Simulation summary

Task: estimate the a learned potential result for amorphous Si oxynitride with 27% N.
Answer: density (d) 2.510 g/cc, total atom concentration 75.47 atoms/nm³ and average coordination number of the cations 3.995

Task: estimate the r2SCAN+rVV10 result for a-Hf0.54Al0.46O1.77 (remark: a learned potential made the glass).
Answer: mass per unit volume 6.998 g/cc, Young's modulus 147 GPa, average coordination number of the cations 5.50, avg. bond length 1.991 Å and formation energy per atom -3.50 eV atom⁻¹

Q: What does r2SCAN+rVV10 give for a-La0.56Nb0.36Hf0.08O1.9 (remark: a learned potential made the glass)?
A: The mass per unit volume is 5.983 g/cc, the Young's modulus is 84.9 GPa, the average coordination number of the cations is 6.65, the avg. bond length is 2.302 Å and the formation energy per atom is -3.47 eV atom⁻¹.

Task: estimate the r2SCAN with HSE06's shift result for a-Sn0.52Si0.23In0.19Zr0.06O1.9 (remark: a learned potential made the glass).
Answer: calculated E_g (Tauc) 3.07 eV and optical constant n at 633 nm 1.941

Q: What does r2SCAN with HSE06's shift give for a-Se0.66Si0.34 (remark: a learned potential made the glass)?
A: The optical constant n at 1550 nm is 2.099.

Task: estimate the r2SCAN+D3 result for amorphous As27Ge6Ga5S62 (remark: a learned potential made the glass).
Answer: calculated band gap E_g excluding band-tail states 2.14 eV

Task: estimate the r2SCAN+rVV10 result for a-Se0.55Ge0.31As0.14 (remark: a learned potential made the glass).
Answer: mass per unit volume 4.482 g/cc, Young's modulus 23.3 GPa, mean coordination number ⟨r⟩ 2.74, avg. bond length 2.413 Å and formation energy per atom -0.143 eV atom⁻¹

Q: What does r2SCAN+rVV10 give for a-Sn0.69Zn0.31Ox (remark: a learned potential made the glass)?
A: The mass per unit volume is 6.309 g/cc, the Young's modulus is 118 GPa, the average coordination number of the cations is 5.42, the avg. bond length is 2.048 Å and the formation energy per atom is -1.71 eV atom⁻¹.

Task: estimate the r2SCAN+rVV10 result for amorphous Al64Hf29Zr7 oxide (remark: a learned potential made the glass).
Answer: mass per unit volume 5.564 g/cc, Young's modulus 165 GPa, average coordination number of the cations 5.30, avg. bond length 1.945 Å and formation energy per atom -3.41 eV atom⁻¹

Q: What does r2SCAN with HSE06's shift give for a-Te0.42Ge0.36Se0.22 (remark: a learned potential made the glass)?
A: The optical constant n at 1550 nm is 3.601.

Task: estimate the r2SCAN+rVV10 result for amorphous silicon aluminum oxynitride (Al/(Si+Al) = 0.18, N/(N+O) = 0.65) (remark: a learned potential made the glass).
Answer: mass per unit volume 2.939 g/cc, Young's modulus 202 GPa, average coordination number of the cations 4.03, avg. bond length 1.732 Å and formation energy per atom -1.70 eV atom⁻¹

Q: What does r2SCAN with HSE06's shift give for amorphous silicon zirconium oxynitride (Zr/(Si+Zr) = 0.14, N/(N+O) = 0.56) (remark: a learned potential made the glass)?
A: The calculated E_g (Tauc) is 3.82 eV and the optical constant n at 633 nm is 1.924.

Q: What does r2SCAN with HSE06's shift give for a-B0.64P0.14Mg0.13Si0.09O1.62 (remark: a learned potential made the glass)?
A: The calculated E_g (Tauc) is 7.53 eV and the optical constant n at 633 nm is 1.499.

Task: estimate the r2SCAN+rVV10 result for a-Se0.49As0.29Ge0.22 (remark: a learned potential made the glass).
Answer: mass per unit volume 4.451 g/cc, Young's modulus 19.6 GPa, mean coordination number ⟨r⟩ 2.72, avg. bond length 2.423 Å and formation energy per atom -0.0894 eV atom⁻¹

Q: What does r2SCAN with HSE06's shift give for amorphous As50P7Sb5Se38 (remark: a learned potential made the glass; this method failed a lab check: Tauc gap, between like materials)?
A: The calculated E_g (Tauc) is 1.08 eV.

Q: What does r2SCAN with HSE06's shift give for a-In0.75Zn0.13Ge0.12O1.5 (remark: a learned potential made the glass)?
A: The optical constant n at 633 nm is 2.092.

Task: estimate the r2SCAN result for amorphous hafnium aluminum oxynitride (Al/(Hf+Al) = 0.29, N/(N+O) = 0.33) (remark: a learned potential made the glass).
Answer: total dielectric constant (electronic + ionic) 24.3

Task: estimate the r2SCAN result for a-Se0.66As0.24Ge0.1 (remark: a learned potential made the glass).
Answer: total dielectric constant (electronic + ionic) 9.58

Q: What does r2SCAN+rVV10 give for amorphous As24Sb16Se60 (remark: a learned potential made the glass)?
A: The mass per unit volume is 4.779 g/cc, the Young's modulus is 17.0 GPa, the mean coordination number ⟨r⟩ is 2.48, the avg. bond length is 2.519 Å and the formation energy per atom is -0.0903 eV atom⁻¹.

Q: What does r2SCAN give for a-Se0.76Sb0.13Si0.11 (remark: a learned potential made the glass)?
A: The total dielectric constant (electronic + ionic) is 13.7.

Q: What does r2SCAN give for amorphous Al65Nb35 oxide (remark: a learned potential made the glass)?
A: The total dielectric constant (electronic + ionic) is 13.1.

Task: estimate the r2SCAN result for a-Se0.4Si0.36S0.14Sb0.1 (remark: a learned potential made the glass).
Answer: total dielectric constant (electronic + ionic) 8.25

Task: estimate the r2SCAN result for a-Ta0.75Ga0.19Al0.06O2.25 (remark: a learned potential made the glass).
Answer: total dielectric constant (electronic + ionic) 13.7

Task: estimate the r2SCAN with HSE06's shift result for a-Al0.32Ta0.07Te0.61O1.88 (remark: a learned potential made the glass).
Answer: calculated E_g (Tauc) 4.00 eV and optical constant n at 633 nm 1.986

Q: What does r2SCAN+rVV10 give for a-Si0.74P0.26O2.13 (remark: a learned potential made the glass)?
A: The mass per unit volume is 2.303 g/cc, the Young's modulus is 61.8 GPa, the average coordination number of the cations is 4.03, the avg. bond length is 1.602 Å and the formation energy per atom is -2.76 eV atom⁻¹.

Q: What does r2SCAN with HSE06's shift give for a-Sn0.65In0.19Si0.16O1.9 (remark: a learned potential made the glass)?
A: The calculated E_g (Tauc) is 2.58 eV and the optical constant n at 633 nm is 1.968.

Q: What does r2SCAN+rVV10 give for amorphous Zr53Mg47 oxynitride with 38% N (remark: a learned potential made the glass)?
A: The mass per unit volume is 4.570 g/cc, the Young's modulus is 147 GPa, the average coordination number of the cations is 5.26, the avg. bond length is 2.115 Å and the formation energy per atom is -2.56 eV atom⁻¹.

Task: estimate the r2SCAN result for a-In0.32Sn0.28Zn0.2Zr0.2O1.64 (remark: a learned potential made the glass).
Answer: total dielectric constant (electronic + ionic) 16.2

Q: What does r2SCAN+rVV10 give for a-Si0.85Al0.09Sr0.06O1.9 (remark: a learned potential made the glass)?
A: The mass per unit volume is 2.440 g/cc, the Young's modulus is 70.0 GPa, the average coordination number of the cations is 4.20, the avg. bond length is 1.743 Å and the formation energy per atom is -3.00 eV atom⁻¹.

Task: estimate the r2SCAN with HSE06's shift result for a-Ta0.8Ti0.2O2.4 (remark: a learned potential made the glass).
Answer: calculated E_g (Tauc) 4.50 eV and optical constant n at 633 nm 2.121

Q: What does r2SCAN give for amorphous La64Ti24Hf6Zr6 oxide (remark: a learned potential made the glass)?
A: The total dielectric constant (electronic + ionic) is 25.5.

Task: estimate the r2SCAN+rVV10 result for a-Zn0.67Sn0.19Ga0.14O1.26 (remark: a learned potential made the glass).
Answer: mass per unit volume 5.808 g/cc, Young's modulus 98.5 GPa, average coordination number of the cations 4.65, avg. bond length 1.999 Å and formation energy per atom -1.67 eV atom⁻¹